DFT results

triclinic Ga2ScIn3N6 in P1, triclinic | PBEsol (remark: doubtful: it relaxed to a cell whose proportions differ from the given one's by over 8%) | average volume per atom: 13.8 Å³/atom
thortveitite (Sc2Si2O7) in C2/m, monoclinic, Cr atom occupying a Si lattice site, site fraction 1/8 | PBE0-1/3 | calculated widest DOS gap near the Fermi level EF: 5.928 eV | calculated electronic gap between occupied and empty levels: 5.928 eV | total magnetic moment per cell: 2 Bohr magnetons | maximum local spin moment: 1.674 Bohr magnetons
SrInClBr2 in P21/m, (010) surface, 9.4 Å film | HSE12+SOC | valence band maximum below the vacuum level: 6.44 eV
Mg2Zr2Zn in I4/mmm, (001) surface, 10.3 Å film | LDA (remark: doubtful: it includes the strain energy of another functional's geometry) | surface energy: 0.76 J/m2
CdZn3SnO6 in R3m, neutral O vacancy (next to 4 Zn), 33-atom cell, from the pure elements | MACE-MPA-0 (machine-learned potential) | defect formation energy: 2.65 eV
TaWC2, thin film exposing the (11-20) face, ~7 Å thick | HSE06 | density of states within about 0.2 eV of the Fermi energy: 0.377 states/eV per atom
Zr2NbAu in P4/mmm, (110) surface, 4.8 Å film | SCAN+rVV10 (remark: doubtful) | density of states within about 0.2 eV of the Fermi energy: 1.195 states/eV per atom
monoclinic Mg2ZnTe3 in Cc, monoclinic | PBEsol | length of lattice vector a: 7.729 Å | b-axis length: 13.43 Å | c lattice constant: 7.703 Å | conventional-cell β: 109.2 deg
Sb2SeTe2 in P-1, sheet, 1 layer | HSE06+D3 | valence band maximum below the vacuum level: 5.33 eV
tetragonal Ta3Mo5 in I4mm, tetragonal | PET-OMAD-S (machine-learned potential) | formation energy per atom: -0.11 eV/atom
tetragonal YSi2, Pt atom occupying a Si lattice site, site fraction 1/20 | LDA (remark: doubtful: it includes the strain energy of another functional's geometry) | ΔE_sub: -2.74 eV
K3ReC4N4O2 in P-1, B substituting for C (site 1 of 2), 1 in 8 | HISS (remark: doubtful) | calculated widest DOS gap near the Fermi level EF: 2.478 eV
monoclinic TiSn3S2Se6 in Cm, monoclinic | PET-OMat-S (machine-learned potential) (remark: doubtful: it includes the strain energy of another functional's geometry) | formation energy per atom: -0.51 eV/atom
monoclinic Ti8PdSi2Sb4 in C2, monoclinic | PBEsol (remark: doubtful: it relaxed to a cell whose proportions differ from the given one's by over 8%) | density of states within about 0.4 eV of the Fermi energy: 0.894 states/eV per atom
EuIrSn2 in Cmcm | HSE06 | density of states within about 0.2 eV of the Fermi energy: 0.312 states/eV per atom | spin polarization near the Fermi level: -1.19 % | maximum local spin moment: 6.932 Bohr magnetons
AlSCl, neutral Cl-on-S antisite defect in a sheet, supercell of 36 atoms | HSE06 (remark: doubtful) | total magnetic moment per cell: 1 Bohr magnetons